First-principles data

Within DFT-r2SCAN, NbN (P4/nmm) is found to have a density of 8.27 g/cm³, a ΔE vs. competing phases of 175 meV/atom, an atomization energy per atom of 6.77 eV per atom and a Fermi-level density of states of 0.42 per eV per atom. In experiments on NbN (NaCl type, Fm-3m), the density is 8.371 g/cm³ (298 K, theoretical, from lattice constants) and the cohesive energy is 7.405 eV per atom. Within r²SCAN+rVV10, Ag2CuAsSe4 (I-4) is found to have a density of 5.81 g/cm³, a ΔE vs. competing phases of 34 meV/atom and an atomization energy per atom of 3.14 eV per atom. Within r²SCAN+rVV10, ordered BeTe0.25Se0.75 (R3m) is found to have a density of 4.53 g/cm³, a ΔE vs. competing phases of 36 meV/atom and an atomization energy per atom of 4.06 eV per atom. K2W6Se3S3 (P-3) was studied in r²SCAN+rVV10, where its density equals 8.22 g/cm³, its ΔE vs. competing phases equals 51 meV/atom and its atomization energy per atom equals 5.62 eV per atom. BaZr2Ir3PtAl2 (P4/nmm) was studied in DFT-r2SCAN, where its density equals 10.81 g/cm³, its ΔE vs. competing phases equals 84 meV/atom, its atomization energy per atom equals 6.20 eV per atom and its Fermi-level density of states equals 0.51 per eV per atom. ordered MgTe0.25Se0.75 (P4/nmm) was studied in r²SCAN+rVV10, where its density equals 4.39 g/cm³, its ΔE vs. competing phases equals 36 meV/atom and its atomization energy per atom equals 3.56 eV per atom. Within DFT-r2SCAN, cubic Laves phase LuCo2 is found to have a density of 11.09 g/cm³, a ΔE vs. competing phases of -22 meV/atom, an atomization energy per atom of 4.79 eV per atom and a Fermi-level density of states of 1.10 per eV per atom. Within DFT-r2SCAN, L12 FePd3 (Pm-3m) is found to have a density of 10.83 g/cm³, a ΔE vs. competing phases of 2 meV/atom, an atomization energy per atom of 4.40 eV per atom and a Fermi-level density of states of 0.46 per eV per atom.